Relaxed structures from a DFT study of these cases:
- a C dangling bond (backed by three C, a C on a Si site of the top layer) with added NH2 near the interface of SiO2 on the polar faces of 4H-SiC (model 4)
- a C dangling bond (backed by three C, a C on a Si site of the top layer) near the interface of SiO2 on the polar faces of 4H-SiC (model 4)

They can include metastable forms and reference structures, such as a clean host or a free molecule. Learned potentials proposed many of the starting structures, and made any amorphous part.

A periodic cell (C92H9NO62Si118), relaxed in r2SCAN:
282
Lattice="11.0972 0 0 -0.4268 11.089 0 -0.2095 -0.4619 25.8273" pbc="T T T"
C 8.887 4.117 0.645
C 10.214 9.212 0.554
C 1.647 0.39 0.709
C 9.739 1.12 0.717
C 6.714 1.915 0.686
C 0.764 3.326 0.71
C 7.178 9.961 0.683
C 4.182 10.662 0.74
C 3.77 2.572 0.827
C 5.923 4.713 0.81
C 2.948 5.531 0.777
C -0.042 6.276 0.759
C 8.047 7.029 0.789
C 5.072 7.733 0.824
C 2.184 8.557 0.762
Si 6.317 0.149 1.255
Si 0.352 1.605 1.343
Si 8.452 2.369 1.297
Si 10.595 4.566 1.341
Si 1.681 6.785 1.303
Si 9.771 7.517 1.308
Si 0.806 9.744 1.309
Si 8.921 10.456 1.257
Si 3.35 0.838 1.374
Si 2.481 3.814 1.354
Si 7.629 5.301 1.372
Si 4.646 6.003 1.362
Si 6.772 8.236 1.381
Si 5.447 3.054 1.515
Si 3.843 8.968 1.512
C 6.351 0.126 3.195
C 0.365 1.596 3.232
C 8.472 2.347 3.211
C 10.604 4.555 3.235
C 1.664 6.787 3.218
C 9.766 7.521 3.216
C 0.797 9.723 3.213
C 8.914 10.459 3.182
C 3.356 0.844 3.264
C 5.479 3.057 3.348
C 2.492 3.81 3.254
C 7.627 5.292 3.262
C 4.657 6.015 3.264
C 6.777 8.254 3.265
C 3.812 8.983 3.346
Si 9.752 1.102 3.839
Si -0.051 6.289 3.846
Si 10.186 9.236 3.848
Si 7.204 9.983 3.846
Si 1.644 0.36 3.865
Si 6.781 1.83 3.884
Si 3.761 2.571 3.909
Si 0.785 3.322 3.868
Si 8.905 4.059 3.872
Si 5.927 4.796 3.91
Si 2.933 5.539 3.864
Si 8.063 7.022 3.872
Si 5.087 7.74 3.913
Si 2.077 8.496 3.881
Si 4.231 10.724 3.893
C 9.752 1.101 5.74
C -0.057 6.281 5.74
C 10.184 9.24 5.741
C 7.201 9.982 5.746
C 1.646 0.362 5.754
C 6.78 1.835 5.774
C 3.776 2.575 5.783
C 0.787 3.318 5.753
C 8.906 4.053 5.761
C 5.926 4.797 5.784
C 2.931 5.54 5.751
C 8.056 7.017 5.76
C 5.075 7.751 5.786
C 2.073 8.499 5.763
C 4.224 10.721 5.775
Si 8.056 0.607 6.402
Si 5.071 1.349 6.413
Si 2.066 2.092 6.395
Si 10.182 2.821 6.395
Si 7.205 3.561 6.409
Si 4.211 4.305 6.392
Si 1.22 5.045 6.375
Si 9.334 5.781 6.384
Si 6.349 6.521 6.409
Si 3.358 7.263 6.392
Si 0.364 8.006 6.384
Si 8.477 8.748 6.382
Si 5.5 9.485 6.405
Si 2.508 10.226 6.391
Si 10.607 10.964 6.381
C -0.062 -0.118 8.276
C 8.052 0.608 8.302
C 5.071 1.345 8.308
C 2.07 2.1 8.281
C 10.182 2.82 8.3
C 7.206 3.562 8.307
C 4.214 4.299 8.273
C 1.221 5.043 8.262
C 9.328 5.779 8.277
C 6.335 6.52 8.294
C 3.357 7.261 8.28
C 0.362 8.007 8.279
C 8.472 8.746 8.278
C 5.497 9.484 8.306
C 2.509 10.228 8.283
Si 1.652 0.378 8.894
Si 9.751 1.094 8.938
Si 6.777 1.84 8.942
Si 3.784 2.58 8.902
Si 0.791 3.332 8.918
Si 8.915 4.058 8.933
Si 5.914 4.79 8.914
Si 2.932 5.525 8.886
Si -0.059 6.269 8.886
Si 8.041 7.014 8.893
Si 5.058 7.759 8.922
Si 2.08 8.498 8.896
Si 10.178 9.25 8.895
Si 7.205 9.977 8.937
Si 4.212 10.708 8.94
C 1.657 0.39 10.764
C 9.743 1.091 10.846
C 6.776 1.842 10.84
C 3.786 2.573 10.775
C 0.789 3.339 10.817
C 8.919 4.063 10.838
C 5.906 4.783 10.798
C 2.935 5.511 10.754
C -0.055 6.269 10.759
C 8.034 7.013 10.762
C 5.053 7.761 10.818
C 2.078 8.494 10.773
C 10.182 9.255 10.774
C 7.205 9.979 10.841
C 4.21 10.703 10.847
Si 9.758 7.511 11.331
Si 3.361 0.875 11.441
Si 0.362 1.604 11.414
Si 5.466 3.057 11.448
Si 2.52 3.785 11.424
Si 7.609 5.286 11.418
Si 4.623 6.024 11.405
Si 1.663 6.748 11.358
Si 6.772 8.25 11.435
Si 0.806 9.754 11.363
Si 6.349 0.119 11.483
Si 8.48 2.345 11.49
Si 10.622 4.583 11.494
Si 3.758 8.973 11.485
Si 8.91 10.444 11.515
C 9.752 7.509 13.149
C 1.697 6.697 13.198
C 0.843 9.799 13.206
C 0.341 1.609 13.272
C 2.626 3.673 13.332
C 7.573 5.276 13.298
C 4.604 6.029 13.279
C 6.779 8.244 13.327
C 6.347 0.122 13.386
C 3.393 1.019 13.355
C 8.461 2.361 13.415
C 5.316 3.015 13.363
C 10.647 4.609 13.501
C 3.736 8.973 13.462
C 8.916 10.412 13.542
C 3.778 2.6 13.839
Si 8.101 7.014 13.824
Si 1.66 0.417 13.873
Si 5.821 4.779 13.911
Si 2.935 5.47 13.893
Si 0.004 6.479 13.94
Si 5.089 7.709 13.943
Si 1.901 8.425 13.935
Si 10.348 9.103 13.945
Si 9.767 1.104 13.998
Si 6.733 1.862 14.012
Si 0.842 3.284 13.962
Si 8.862 4.117 14.029
Si 4.184 10.751 13.974
Si 7.135 9.938 14.067
C 0.38 8.013 15.159
N 3.798 2.724 15.265
O 8.432 6.982 15.437
O 1.462 0.444 15.524
O 5.724 4.944 15.536
O 2.797 5.519 15.521
O 10.013 1.2 15.638
O 6.915 1.927 15.648
O 0.837 3.014 15.615
O 5.364 7.527 15.563
O 4.247 10.673 15.622
H 4.423 2.067 15.707
H 2.884 2.628 15.682
O 8.611 4.354 15.657
O 6.767 9.872 15.699
Si 0.42 1.526 16.181
H 0.384 8.067 16.241
Si 8.462 5.754 16.501
Si 5.632 6.234 16.525
Si 5.449 10.213 16.622
Si 2.912 5.522 17.129
Si 6.752 1.853 17.255
O 7.064 6.054 17.327
O 9.8 5.75 17.399
O 4.326 6.276 17.491
O 6.237 0.369 17.58
O 5.584 2.893 17.64
O 1.459 6.121 17.563
O 0.539 1.46 17.767
O 4.87 9.194 17.765
O 3.203 4.127 17.908
O 8.061 2.001 18.211
Si -0.017 6.223 18.245
O -0.357 7.776 18.586
Si 4.479 3.459 18.67
Si 0.237 0.886 19.243
O 10.492 10.394 19.16
Si 4.581 9.622 19.317
O 3.936 -0.262 19.456
O 3.763 2.29 19.478
O 0.047 5.251 19.562
Si -0.018 8.963 19.631
O 5.37 4.35 19.712
O 10.128 1.795 19.846
Si 8.508 1.974 19.787
O 1.585 9.018 19.763
O 5.962 10.002 20.008
O 1.596 0.952 20.119
Si 3.214 0.978 20.19
O 2.256 6.477 20.241
O 4.03 8.372 20.197
O 7.908 3.383 20.37
Si 2.529 8.031 20.631
O 7.959 0.766 20.734
Si 1.09 5.462 20.764
Si 6.435 3.897 20.862
O 8.258 9.276 20.938
O -0.512 8.497 21.104
Si 7.07 10.348 21.087
O 1.819 4.16 21.404
O 5.807 2.597 21.587
O 8.582 6.751 21.728
O 3.651 1.085 21.759
Si 9.158 8.262 21.804
O 6.553 5.136 21.891
O 0.4 6.181 22.042
O 2.147 8.22 22.211
Si 4.577 2.164 22.52
O 6.557 10.076 22.605
Si 7.499 6.108 22.756
Si 2.452 4.376 22.903
O 3.794 3.514 22.955
Si 1.395 7.03 23.037
O 2.621 5.957 23.305
O 6.642 7.38 23.378
O 9.186 8.566 23.41
Si 6.252 8.948 23.735
O 5.21 1.54 23.884
O 8.25 5.179 23.896
O 4.644 9.032 23.948
O 7.657 2.552 24.046
O 2.973 -0.345 24.141
O 1.004 1.435 24.107
O 10.125 3.251 24.092
O 1.475 3.933 24.085
O -0.019 10.064 24.074
O 0.333 7.472 24.179
Si 10.375 8.684 24.517
Si 8.658 3.731 24.58
Si 1.476 0.006 24.68
Si 0.478 2.848 24.691
Si 6.276 2.276 24.86
Si 3.47 9.625 24.875
O 7.043 9.468 25.055
O 5.745 3.837 25.218
O 2.457 8.327 25.2
H 9.536 0.668 25.444
H 2.776 5.079 25.514
H -0.256 5.797 25.492
H 7.798 6.568 25.526
H 3.626 2.122 25.561
H 4.804 7.277 25.558

A periodic cell (C92H9NO62Si118, charge +1, net moment 1 μB), relaxed in r2SCAN:
282
Lattice="11.0972 0 0 -0.4268 11.089 0 -0.2095 -0.4619 25.8273" pbc="T T T"
C 8.88 4.119 0.643
C 10.207 9.214 0.553
C 1.64 0.392 0.707
C 9.733 1.122 0.717
C 6.708 1.916 0.686
C 0.757 3.328 0.709
C 7.171 9.962 0.684
C 4.176 10.665 0.739
C 3.764 2.574 0.827
C 5.916 4.715 0.808
C 2.941 5.533 0.776
C -0.049 6.278 0.76
C 8.041 7.031 0.788
C 5.066 7.736 0.824
C 2.178 8.56 0.761
Si 6.311 0.151 1.252
Si 0.346 1.607 1.34
Si 8.447 2.371 1.294
Si 10.589 4.568 1.338
Si 1.675 6.787 1.3
Si 9.764 7.52 1.305
Si 0.799 9.746 1.305
Si 8.915 10.458 1.254
Si 3.344 0.841 1.371
Si 2.474 3.816 1.351
Si 7.623 5.303 1.368
Si 4.64 6.006 1.358
Si 6.766 8.237 1.379
Si 5.441 3.056 1.512
Si 3.837 8.971 1.51
C 6.346 0.128 3.195
C 0.359 1.599 3.232
C 8.466 2.349 3.211
C 10.598 4.558 3.234
C 1.658 6.791 3.218
C 9.76 7.525 3.216
C 0.791 9.726 3.212
C 8.908 10.461 3.181
C 3.35 0.847 3.264
C 5.473 3.06 3.349
C 2.486 3.813 3.254
C 7.62 5.295 3.261
C 4.652 6.018 3.263
C 6.772 8.257 3.265
C 3.806 8.987 3.347
Si 9.746 1.103 3.835
Si -0.058 6.292 3.841
Si 10.18 9.24 3.844
Si 7.199 9.986 3.842
Si 1.638 0.363 3.861
Si 6.775 1.833 3.881
Si 3.755 2.574 3.905
Si 0.778 3.325 3.863
Si 8.898 4.062 3.867
Si 5.92 4.799 3.906
Si 2.928 5.543 3.859
Si 8.057 7.025 3.868
Si 5.082 7.743 3.909
Si 2.071 8.5 3.877
Si 4.225 10.727 3.89
C 9.747 1.102 5.74
C -0.064 6.286 5.739
C 10.179 9.244 5.743
C 7.197 9.984 5.747
C 1.641 0.367 5.755
C 6.774 1.837 5.776
C 3.77 2.579 5.785
C 0.78 3.321 5.753
C 8.898 4.057 5.759
C 5.919 4.799 5.785
C 2.925 5.545 5.751
C 8.05 7.02 5.762
C 5.071 7.754 5.786
C 2.066 8.505 5.763
C 4.219 10.726 5.778
Si 8.051 0.609 6.398
Si 5.064 1.354 6.411
Si 2.06 2.096 6.39
Si 10.172 2.824 6.385
Si 7.199 3.563 6.403
Si 4.204 4.309 6.386
Si 1.212 5.05 6.366
Si 9.328 5.784 6.378
Si 6.343 6.522 6.405
Si 3.352 7.27 6.383
Si 0.359 8.01 6.378
Si 8.473 8.749 6.379
Si 5.497 9.487 6.399
Si 2.503 10.232 6.386
Si 10.604 10.968 6.378
C -0.06 -0.113 8.283
C 8.049 0.608 8.304
C 5.063 1.352 8.318
C 2.063 2.108 8.284
C 10.168 2.822 8.293
C 7.197 3.562 8.308
C 4.205 4.306 8.275
C 1.211 5.05 8.256
C 9.322 5.781 8.277
C 6.33 6.519 8.298
C 3.351 7.273 8.274
C 0.358 8.012 8.279
C 8.472 8.746 8.281
C 5.496 9.486 8.306
C 2.506 10.236 8.285
Si 1.654 0.386 8.895
Si 9.749 1.097 8.931
Si 6.775 1.839 8.935
Si 3.772 2.591 8.901
Si 0.772 3.338 8.897
Si 8.905 4.061 8.925
Si 5.905 4.787 8.91
Si 2.922 5.541 8.866
Si -0.067 6.274 8.879
Si 8.037 7.013 8.89
Si 5.054 7.761 8.913
Si 2.074 8.507 8.887
Si 10.178 9.254 8.893
Si 7.206 9.976 8.93
Si 4.212 10.709 8.931
C 2.921 5.538 10.732
C 1.67 0.404 10.784
C 9.748 1.092 10.848
C 6.777 1.834 10.844
C 3.767 2.595 10.803
C 0.757 3.347 10.79
C 8.902 4.066 10.839
C 5.893 4.772 10.812
C -0.065 6.278 10.76
C 8.029 7.008 10.767
C 5.052 7.757 10.816
C 2.074 8.511 10.772
C 10.188 9.261 10.781
C 7.212 9.972 10.839
C 4.218 10.701 10.849
Si 1.649 6.772 11.347
Si 9.751 7.519 11.333
Si 3.386 0.881 11.427
Si 0.366 1.62 11.41
Si 5.465 3.038 11.438
Si 2.466 3.834 11.387
Si 7.594 5.284 11.419
Si 4.607 6.02 11.391
Si 6.772 8.245 11.429
Si 0.81 9.769 11.372
Si 6.364 0.105 11.476
Si 8.487 2.344 11.482
Si 10.599 4.595 11.484
Si 3.757 8.966 11.471
Si 8.915 10.445 11.509
C 2.297 3.975 13.226
C 1.658 6.777 13.192
C 9.734 7.53 13.154
C 0.854 9.847 13.228
C 0.37 1.635 13.278
C 7.531 5.264 13.311
C 4.58 6.002 13.27
C 6.778 8.228 13.326
C 6.382 0.087 13.39
C 3.493 0.965 13.369
C 8.504 2.35 13.415
C 5.379 2.93 13.382
C 10.569 4.648 13.501
C 3.742 8.931 13.452
C 8.929 10.413 13.547
Si 8.093 7.007 13.832
Si 1.686 0.455 13.891
Si 5.795 4.76 13.917
Si 2.877 5.571 13.889
Si -0.023 6.508 13.945
Si 5.097 7.675 13.931
Si 10.346 9.121 13.95
Si 9.807 1.093 14.003
Si 6.838 1.796 14.027
C 4.189 2.181 13.965
Si 0.744 3.345 13.979
Si 8.829 4.12 14.033
Si 1.887 8.464 13.953
Si 4.254 10.644 13.982
Si 7.163 9.906 14.075
N 3.936 2.413 15.233
C 0.367 8.037 15.172
O 8.427 6.959 15.443
O 1.569 0.562 15.545
O 2.808 5.494 15.519
O 5.372 7.469 15.547
O 10.069 1.174 15.64
O 0.807 3.078 15.624
O 5.598 4.859 15.55
O 4.265 10.597 15.622
H 3.264 1.843 15.733
O 6.958 1.907 15.653
O 8.573 4.33 15.661
O 6.785 9.833 15.704
H 4.452 3.116 15.752
Si 0.448 1.584 16.202
H 0.347 8.093 16.254
Si 8.445 5.729 16.506
Si 5.587 6.19 16.532
Si 5.471 10.168 16.638
Si 2.882 5.509 17.134
Si 6.754 1.824 17.26
O 7.024 5.994 17.3
O 9.771 5.726 17.411
O 4.288 6.278 17.501
O 6.248 0.339 17.572
O 5.549 2.851 17.593
O 1.425 6.078 17.555
O 0.565 1.49 17.782
O 3.231 4.083 17.833
O 4.89 9.158 17.78
O 8.043 2.001 18.225
Si -0.045 6.206 18.258
O -0.365 7.768 18.566
Si 4.478 3.429 18.667
O 10.496 10.39 19.129
Si 0.24 0.88 19.248
Si 4.578 9.604 19.329
O 3.932 -0.273 19.436
O 3.74 2.276 19.468
O 0.021 5.243 19.574
Si -0.025 8.956 19.615
O 5.388 4.322 19.678
O 1.578 9.007 19.748
O 10.126 1.786 19.84
Si 8.507 1.97 19.803
O 5.95 10.007 20.019
O 1.593 0.93 20.129
Si 3.212 0.956 20.193
O 2.231 6.468 20.23
O 4.018 8.357 20.201
O 7.916 3.384 20.378
Si 2.513 8.02 20.629
O 7.955 0.763 20.74
Si 1.069 5.457 20.776
Si 6.438 3.892 20.861
O 8.252 9.275 20.933
O 10.573 8.489 21.083
Si 7.065 10.345 21.097
O 1.803 4.155 21.405
O 5.801 2.591 21.571
O 8.569 6.748 21.717
O 3.663 1.067 21.752
Si 9.15 8.257 21.797
O 6.538 5.139 21.876
O 0.385 6.18 22.05
O 2.131 8.215 22.206
Si 4.578 2.157 22.516
O 6.555 10.076 22.612
Si 7.487 6.108 22.75
O 3.791 3.509 22.935
Si 2.448 4.371 22.901
Si 1.387 7.026 23.043
O 2.615 5.953 23.297
O 6.631 7.379 23.372
O 9.185 8.56 23.402
Si 6.244 8.945 23.738
O 5.21 1.541 23.88
O 8.236 5.178 23.888
O 4.636 9.035 23.947
O 7.653 2.553 24.044
O 2.966 -0.342 24.14
O 0.988 1.433 24.105
O 10.123 3.264 24.089
O 1.482 3.925 24.089
O -0.024 10.061 24.071
O 0.328 7.469 24.186
Si 10.37 8.682 24.515
Si 8.652 3.734 24.576
Si 1.468 0.006 24.677
Si 0.472 2.848 24.69
Si 6.273 2.278 24.86
Si 3.463 9.628 24.873
O 7.039 9.46 25.056
O 5.737 3.837 25.216
O 2.452 8.329 25.199
H 9.529 0.67 25.444
H 2.769 5.081 25.513
H -0.263 5.799 25.492
H 7.792 6.57 25.524
H 3.62 2.123 25.561
H 4.798 7.28 25.558

A periodic cell (C92H9NO62Si118), relaxed in r2SCAN:
282
Lattice="11.0972 0 0 -0.4268 11.089 0 -0.2095 -0.4619 25.8273" pbc="T T T"
C 8.885 4.115 0.643
C 10.213 9.21 0.552
C 1.646 0.388 0.707
C 9.738 1.118 0.716
C 6.713 1.913 0.686
C 0.762 3.325 0.708
C 7.176 9.96 0.681
C 4.181 10.661 0.739
C 3.769 2.57 0.827
C 5.921 4.711 0.809
C 2.947 5.529 0.775
C -0.043 6.274 0.758
C 8.046 7.027 0.787
C 5.071 7.732 0.823
C 2.183 8.556 0.762
Si 6.316 0.147 1.254
Si 0.351 1.603 1.342
Si 8.451 2.367 1.296
Si 10.594 4.564 1.339
Si 1.68 6.783 1.302
Si 9.77 7.516 1.306
Si 0.805 9.742 1.308
Si 8.92 10.454 1.255
Si 3.349 0.837 1.373
Si 2.48 3.812 1.353
Si 7.628 5.3 1.37
Si 4.645 6.002 1.36
Si 6.771 8.234 1.379
Si 5.446 3.052 1.514
Si 3.842 8.966 1.511
C 6.35 0.124 3.194
C 0.365 1.595 3.231
C 8.472 2.345 3.21
C 10.604 4.554 3.233
C 1.663 6.786 3.217
C 9.766 7.52 3.215
C 0.796 9.721 3.212
C 8.913 10.457 3.18
C 3.356 0.842 3.263
C 5.478 3.056 3.347
C 2.491 3.809 3.253
C 7.626 5.29 3.26
C 4.657 6.013 3.262
C 6.777 8.253 3.263
C 3.811 8.982 3.345
Si 9.751 1.1 3.838
Si -0.052 6.287 3.845
Si 10.185 9.235 3.846
Si 7.204 9.982 3.845
Si 1.643 0.358 3.864
Si 6.781 1.829 3.883
Si 3.76 2.569 3.908
Si 0.784 3.321 3.867
Si 8.905 4.058 3.871
Si 5.926 4.795 3.909
Si 2.933 5.538 3.862
Si 8.063 7.021 3.87
Si 5.087 7.739 3.912
Si 2.077 8.494 3.88
Si 4.23 10.723 3.892
C 9.752 1.1 5.739
C 2.931 5.539 5.75
C -0.057 6.28 5.739
C 10.184 9.239 5.74
C 7.201 9.981 5.745
C 1.646 0.361 5.753
C 6.781 1.833 5.772
C 3.776 2.574 5.782
C 0.787 3.317 5.752
C 8.906 4.052 5.759
C 5.927 4.795 5.783
C 8.056 7.016 5.759
C 5.075 7.75 5.784
C 2.072 8.498 5.762
C 4.224 10.72 5.774
Si 8.056 0.606 6.402
Si 5.071 1.348 6.412
Si 2.066 2.091 6.394
Si 10.182 2.82 6.395
Si 7.206 3.56 6.408
Si 4.211 4.304 6.39
Si 1.22 5.043 6.374
Si 9.334 5.779 6.383
Si 6.349 6.52 6.407
Si 3.358 7.262 6.39
Si 0.364 8.005 6.383
Si 8.477 8.746 6.381
Si 5.5 9.484 6.403
Si 2.508 10.225 6.39
Si 10.607 10.963 6.38
C -0.061 -0.119 8.275
C 8.053 0.607 8.3
C 5.072 1.344 8.306
C 2.071 2.1 8.28
C 10.183 2.818 8.3
C 7.207 3.56 8.305
C 4.215 4.299 8.27
C 1.221 5.042 8.26
C 9.328 5.777 8.276
C 6.336 6.519 8.291
C 3.357 7.26 8.278
C 0.362 8.006 8.277
C 8.473 8.745 8.277
C 5.498 9.484 8.304
C 2.509 10.226 8.282
Si 1.653 0.378 8.894
Si 9.752 1.093 8.938
Si 6.778 1.839 8.941
Si 3.785 2.579 8.9
Si 0.791 3.331 8.918
Si 8.915 4.057 8.934
Si 5.915 4.789 8.911
Si 2.932 5.524 8.883
Si -0.058 6.268 8.886
Si 8.042 7.013 8.892
Si 5.059 7.758 8.918
Si 2.079 8.496 8.893
Si 10.179 9.249 8.894
Si 7.206 9.976 8.935
Si 4.213 10.707 8.938
C 1.658 0.39 10.764
C 9.745 1.089 10.846
C 6.778 1.841 10.838
C 3.789 2.574 10.772
C 0.79 3.338 10.817
C 8.919 4.062 10.839
C 5.908 4.783 10.793
C 2.935 5.509 10.75
C -0.054 6.267 10.758
C 8.035 7.011 10.761
C 5.055 7.76 10.813
C 2.078 8.492 10.771
C 10.183 9.254 10.774
C 7.206 9.978 10.839
C 4.21 10.702 10.846
Si 9.759 7.51 11.331
Si 3.362 0.877 11.433
Si 0.363 1.605 11.419
Si 5.469 3.057 11.448
Si 2.521 3.784 11.426
Si 7.609 5.286 11.417
Si 4.622 6.023 11.396
Si 1.663 6.746 11.356
Si 6.773 8.25 11.431
Si 0.808 9.753 11.363
Si 6.351 0.118 11.481
Si 8.482 2.342 11.492
Si 10.624 4.581 11.496
Si 3.758 8.971 11.478
Si 8.912 10.443 11.516
C 9.752 7.508 13.149
C 1.697 6.692 13.199
C 0.846 9.798 13.206
C 3.395 1.016 13.35
C 0.344 1.609 13.276
C 2.628 3.663 13.332
C 7.571 5.275 13.301
C 4.601 6.026 13.268
C 6.779 8.242 13.323
C 6.349 0.119 13.384
C 8.464 2.355 13.417
C 5.321 3.009 13.36
C 10.646 4.608 13.496
C 3.736 8.967 13.453
C 8.917 10.41 13.543
C 3.761 2.541 13.84
Si 8.101 7.014 13.824
Si 1.655 0.418 13.882
Si 5.818 4.773 13.891
Si 2.931 5.459 13.883
Si 0.001 6.474 13.939
Si 5.09 7.703 13.929
Si 1.9 8.422 13.934
Si 10.349 9.102 13.945
Si 9.773 1.101 14.01
Si 6.733 1.862 14.012
Si 0.847 3.284 13.982
Si 8.865 4.111 14.025
Si 4.191 10.739 13.961
Si 7.137 9.935 14.066
C 0.38 8.01 15.158
N 3.669 2.495 15.273
O 8.427 6.979 15.438
O 1.451 0.434 15.525
O 5.643 4.899 15.528
O 2.816 5.458 15.519
O 5.366 7.504 15.547
O 10.021 1.181 15.647
O 6.917 1.932 15.647
O 0.766 3.042 15.623
O 4.238 10.655 15.612
H 4.034 1.638 15.665
H 4.138 3.273 15.711
O 8.599 4.348 15.651
O 6.76 9.865 15.697
Si 0.434 1.541 16.183
H 0.381 8.068 16.239
Si 8.45 5.744 16.493
Si 5.602 6.212 16.511
Si 5.442 10.207 16.617
Si 2.887 5.517 17.131
Si 6.722 1.856 17.247
O 7.035 6.018 17.299
O 9.774 5.743 17.408
O 1.433 6.119 17.541
O 4.301 6.283 17.481
O 6.215 0.369 17.572
O 5.535 2.888 17.613
O 0.549 1.462 17.771
O 4.862 9.189 17.76
O 3.194 4.135 17.923
O 8.018 2.015 18.218
Si -0.036 6.216 18.242
O -0.371 7.769 18.585
Si 4.462 3.452 18.681
Si 0.231 0.881 19.237
O 10.485 10.389 19.153
Si 4.575 9.617 19.312
O 3.932 -0.264 19.459
O 3.748 2.289 19.495
O 0.043 5.242 19.555
Si -0.026 8.959 19.625
O 5.376 4.336 19.707
O 10.113 1.786 19.832
Si 8.494 1.972 19.786
O 1.578 9.01 19.751
O 5.96 9.989 19.999
O 1.583 0.94 20.128
Si 3.202 0.969 20.198
O 2.249 6.471 20.23
O 4.023 8.366 20.189
O 7.91 3.381 20.385
Si 2.522 8.025 20.621
O 7.944 0.762 20.73
Si 1.085 5.455 20.758
Si 6.434 3.891 20.868
O 8.257 9.277 20.937
O 10.581 8.495 21.101
Si 7.063 10.342 21.083
O 1.815 4.156 21.4
O 5.8 2.593 21.59
O 8.576 6.75 21.726
O 3.645 1.075 21.765
Si 9.154 8.261 21.802
O 6.545 5.135 21.892
O 0.395 6.177 22.034
O 2.142 8.216 22.201
Si 4.571 2.157 22.522
O 6.548 10.07 22.6
Si 7.495 6.106 22.756
Si 2.446 4.373 22.899
O 3.787 3.508 22.955
Si 1.39 7.026 23.029
O 2.617 5.955 23.297
O 6.638 7.377 23.38
O 9.183 8.565 23.408
Si 6.248 8.945 23.734
O 5.206 1.537 23.887
O 8.248 5.176 23.894
O 4.64 9.028 23.948
O 7.653 2.55 24.044
O 2.971 -0.348 24.14
O 1.005 1.435 24.106
O 10.122 3.245 24.091
O 1.468 3.934 24.082
O -0.021 10.063 24.073
O 0.33 7.47 24.172
Si 10.374 8.682 24.515
Si 8.655 3.728 24.578
Si 1.475 0.004 24.678
Si 0.475 2.845 24.69
Si 6.273 2.274 24.86
Si 3.467 9.623 24.874
O 7.039 9.468 25.052
O 5.743 3.835 25.216
O 2.454 8.326 25.199
H 9.535 0.667 25.443
H 2.775 5.077 25.512
H -0.256 5.795 25.49
H 7.798 6.566 25.524
H 3.625 2.12 25.56
H 4.802 7.275 25.557
